Task: estimate the PBEsol result for S3SeTeZn5 in #44.
Answer: lowest optical phonon at the zone centre (negative if imaginary) 42.71 cm⁻¹

Task: estimate the PBEsol result for BeFeCoSi in F-43m.
Answer: lowest optical phonon at the zone centre (negative if imaginary) 287.7 cm⁻¹

Q: What does PBE give for GaNi3Zn2 in #123?
A: The lowest optical phonon at the zone centre (negative if imaginary) is 108.0 cm⁻¹.

Task: estimate the MACE-MPA-0 (machine-learned potential) result for CdHgS3Zn in #156.
Answer: lowest optical phonon at the zone centre (negative if imaginary) 28.88 cm⁻¹

Q: What does SevenNet-0 (machine-learned potential) give for O4SiTi in #65?
A: The lowest optical phonon at the zone centre (negative if imaginary) is 163.3 cm⁻¹.

Q: What does PET-OMAD-S (machine-learned potential) give for CdGeN2 in #156?
A: The lowest optical phonon at the zone centre (negative if imaginary) is 84.08 cm⁻¹.

Q: What does PBEsol give for CaGe2MgSi2 in #160?
A: The lowest optical phonon at the zone centre (negative if imaginary) is 88.05 cm⁻¹.

Q: What does MACE-MPA-0+D3(BJ) (machine-learned potential) give for Ga3Te2Se in Cm?
A: The lowest optical phonon at the zone centre (negative if imaginary) is 36.93 cm⁻¹.

Q: What does PBEsol give for NbO4Y in #13?
A: The lowest optical phonon at the zone centre (negative if imaginary) is 143.1 cm⁻¹, the mean electronic relative permittivity is 4.987 and the long-wavelength refractive index (mean over directions) is 2.233.

Task: estimate the MEAM (force field) result for CoCu3 in #221.
Answer: lowest optical phonon at the zone centre (negative if imaginary) 155.0 cm⁻¹

Q: What does PET-OMAD-S (machine-learned potential) give for MoNbSi6W in #42?
A: The lowest optical phonon at the zone centre (negative if imaginary) is 150.4 cm⁻¹.

Task: estimate the PBE result for BiNbO4 in P2/c.
Answer: lowest optical phonon at the zone centre (negative if imaginary) 55.45 cm⁻¹, mean electronic relative permittivity 6.812 and long-wavelength refractive index (mean over directions) 2.610